Computed values

thermal ALD of Al₃Ta on Al-terminated Al₃Ta(110) using TaI₅ followed by AlH₃(N(CH₃)₃), doses: 10 Pa for 2 s then 100 Pa for 10 s, with 5 s purges | a mean-field microkinetic model on r2SCAN+rVV10//rev-vdW-DF2 (worse than guessing on published processes) (remark: this model missed its lab check; growth from the precursor alone may be false; some by-products' volatility is assumed; saturation is unsure, as dense layers rebuild the surface; the cycles deposit an excess of the co-reactant's metal, off the film's composition; the amount may depend on the film's assumed reach; the co-reactant alone keeps depositing its own metal) | net per-cycle Al growth at 400 °C 380000 atoms/nm² | net per-cycle Ta growth at 400 °C 4.0 atoms/nm²
β-Si3N4 (P63/m), Cr on Si's site, charge 0, spin 1, about Cs symmetry, nucleus: N with 2 Si at 1.71 to 1.72 Å and 1 Cr at 1.84 Å, 1.84 Å from the atom with the most spin, mean of 2 alike | hybrid DFT (HSE06) | p-projected spin magnetization within the atom's PAW sphere -0.002 electrons
clean α-Al₂O₃(0001) surface, surface O atom (bonded to 3 Al, and to Mo of the adsorbate; level with the adsorbate-free surface's top heavy atom; one of 2 alike) beside reacted MoF6 (split into F4Mo (on Al and O) and 2 × F (on Al)), at a coverage of 0.73/nm² | PBEsol ΔSCF on r2SCAN+rVV10 geometries (remark: its lab check passed, but had no case like this; other products may be lower) | O 1s binding energy (referenced to the vacuum level of the adsorbate-free surface, calibrated to one measured line) 536.40 eV | ΔBE(O 1s) vs. the substrate peak 0.94 eV
polar dissociation of an isolated HNSi molecule to SiN⁺ and H⁻ by electron impact, parent molecule: iminosilylene | r2SCAN-D4//ωB97X-D3(BJ) (remark: not checked against measurements) | 0 K thermochemical threshold energy 14.75 eV
gaseous Si(NMe2)3(acac), acac: acetylacetonato | PBE0-D3(BJ) | interatomic distance between the central silicon atom and the nitrogen atom of the ligand 1.702 angstrom | shortest Si–O bond distance between the central atom and a ligand 1.676 angstrom | longest Si–O coordination distance at the Si center 5.540 angstrom | IAO atomic charge at the Si centre 1.56 e | net Bader charge on the Si center 3.19 e
decomposition of surface-bound SiH₂Cl to surface-bound SiHCl and hydrogen adatom on Rh(211) | harmonic transition-state theory on r2SCAN+rVV10//rev-vdW-DF2 (remark: the same calculation in rev-vdW-DF2 missed its lab check on barriers; the slab's lower magnetic state isn't used) | log10 of the reverse rate constant in s⁻¹ at 300 °C, per site at unit coverages 7.5
amorphous InGaZnO4, O atom (bonded to 1 In and 2 Ga; to 1 In, 2 Ga and 1 Zn without the defect; 2.96 Å from the defect) at an O vacancy (charge 0; the missing O was bonded to 1 In, 1 Ga and 1 Zn; nearest metals Zn at 1.7 Å, Ga at 1.7 Å, In at 2.5 Å, Ga at 2.6 Å and In at 2.9 Å) | HSE06 on r2SCAN geometries (remark: such values missed their lab check; a learned potential made the glass; includes a lasting rearrangement of the glass) | nuclear quadrupole coupling constant C_Q of ¹⁷O 4.06 MHz
N_O in amorphous In-Zn oxide (In:Zn = 1:5), at an O site with original Zn–O bond lengths of 1.93, 1.99, 2.04 and 2.07 Å | DD-PBE0 (remark: a learned potential made the glass; not checked against measurements, and a related check on crystals missed; a single hole may be bound too weakly; one site in one model) | correlation energy U -0.43 eV
bare Co(0001), ordered monolayer of the phosphonic acid C11H23O3P (R-PO(OH)2 → RPO3H* + ½ H2, R = undec-10-enyl), 3.17 molecules per nm², 1 per cell | r2SCAN+rVV10 on rev-vdW-DF2 geometries (remark: not checked against measurements; uncertain by about 0.2 μB) | adsorption-induced change in the spin magnetic moment of the ferromagnetic slab 0.3 μB per molecule
gas-phase dissociative ionization e⁻ + WPhF5 → WPhF4 + F⁺ + 2 e⁻ | ωB97M-V//ωB97X-D3(BJ) (remark: not checked against measurements) | 0 K thermochemical threshold energy 21.41 eV
CCHC(C)O* on Ru(10-11) | r2SCAN+rVV10//rev-vdW-DF2 (remark: the same calculation in rev-vdW-DF2 missed its lab check) | formation energy taking CH₄(g), H₂O(g) and H₂(g) as reference states 4.42 eV
O vacancy near the interface of a-Al₂O₃ on In₂O₃(001) in the bixbyite (Ia-3) structure, a-Al₂O₃ side of interface 1, d = 1.9 Å | hybrid DFT (HSE06) (remark: one site in one model; shallow levels aren't counted; includes a wider rearrangement of the stack; a lower structure may be missing) | stable charge state across the band gap of bixbyite In₂O₃ 2 e
the aqueous cleavage of the Si-O bond of SiF3-OSi(OH)3 (a cluster model of SiO2) by H3PO4 with H3O⁺, 3 further explicit waters, etchant at 1 mol/L, its parts already together, a second alternative to the lowest path found, associative path | LC-ωPBE-D3(BJ)/SMD//B3LYP-D4 (remark: this method missed its lab check) | activation free energy at 25 °C (largest rise from the reactants or any earlier minimum) 58.6 kJ mol⁻¹
Nb/N co-doped SrHfO₃ perovskite (1 Nb replacing Hf and 1 N replacing O per 8 f.u.), lowest-energy configuration found, zero stress, space group P1, pseudocubic axes with a ≤ b ≤ c | r2SCAN+rVV10 (remark: not checked against measurements; includes local shifts around the defects) | polar displacement parallel to a averaged over hafnium sites 0.003 angstrom | average b-axis polar displacement of hafnium atoms 0.001 angstrom | c component of the average Hf polar displacement 0.015 angstrom
reaction Ti(CH3CH(CH3)O)* + H* → Ti* + CH3CH(CH3)OH* on Al-terminated γ-TiAl(110) | rev-vdW-DF2 (remark: this method missed its lab check; the saddle is only one stage's, and another may be higher; DFT didn't follow the whole path) | reaction barrier referenced to the separately adsorbed reactants 2.24 eV
gaseous Ga(OEt)2⁺, singlet, cation of: diethoxogallium | ωB97X-D3(BJ) | Hirshfeld atomic charge of Ga 0.82 e | Hirshfeld charge on each ethoxo ligand 0.09 e